DFT results

PBEsol gives Sc₃InGaN₅ in I4mm, no. 107 (-0.5% uniaxial strain along [001]) a mean atomic volume of 11 Å3/atom.

PBEsol predicts that MnSnNP in P3m1, no. 156 has a mean atomic volume of 16 Å3/atom.

r2SCAN gives NbMo2Al6 in C222 a mean atomic volume of 16 Å3/atom.

PBEsol predicts that HfNb₃N₄ in Imm2, no. 44 (+3% biaxial strain in the (100) plane) has a mean atomic volume of 11 Å3/atom.